First-principles data

Al6N2P3As in P3m1, at 4 GPa / B3LYP / theoretical direct gap E_g,dir 0.794 eV